First-principles data

* VRhSb (space group F-43m): DFT-r2SCAN calculated band gap 0.00 eV
* ZrCaCsF7 (space group Cmcm): DFT-r2SCAN volume 16.9 Å³ per atom
* K3EuF7 (space group Cm): DFT-r2SCAN energy above hull 15 meV/atom, cohesive energy 4.09 eV/atom, density 3.25 g/cm³
* Ca5Si3F (space group I4/mcm): DFT-r2SCAN plasma frequency 1.30 eV, rms Fermi velocity 2.18 ×10⁵ m/s, resistivity times mean free path 70.6 ×10⁻¹⁶ Ω m², lowest plasma frequency 1.10 eV, highest plasma frequency 1.63 eV, resistivity times mean free path along best axis 44.1 ×10⁻¹⁶ Ω m²
* TiZrCSe (space group P-3m1): DFT-r2SCAN mean interband ε2 from 800 to 2500 nm 34
* InSr2BaO (space group P4/mmm): r²SCAN+rVV10 electrons per atom (filled shells, Ba 5p) 5.9, band centre from the Fermi level (filled shells, Ba 5p) -13.68 eV, electrons per atom (filled shells, In 5s) 1.6, band centre from the Fermi level (filled shells, In 5s) -4.88 eV, electrons per atom (filled shells, In 5p) 3.4, band centre from the Fermi level (filled shells, In 5p) -0.74 eV
* Ba5Gd8Zn4O21 (space group I4/m): DFT-r2SCAN mean electron mass 2.90 electron masses
* InLa4Si3 (space group Pmm2): DFT-r2SCAN bulk modulus 64 GPa